O vacancy in the vicinity of the a-InGaZnO₄/a-SiO₂ interface (model no. 2), 3.2 Å into the a-InGaZnO₄ from interface 1 by HSE (remark: one site in one model; a metastable level; the glass itself may hold the carrier; a nearby site is lower; a lower state of another sort isn't counted; a lower structure may be missing; this method missed its lab check) → thermodynamic transition level ε(+2/+1) relative to the valence band maximum of amorphous InGaZnO₄ 2.47 eV
N_O near the a-Al₂O₃/a-InGaZnO₄ interface, 0.2 Å into the a-InGaZnO₄ from interface 1 by TASK (remark: one site in one model; a metastable level in HSE06; includes a wider rearrangement of the stack; the same calculation in HSE06 missed its lab check) → thermodynamic transition level ε(+3/+2) relative to the valence band maximum of amorphous InGaZnO₄ 1.15 eV, thermodynamic transition level ε(+2/+1) relative to the valence band maximum of amorphous InGaZnO₄ 1.31 eV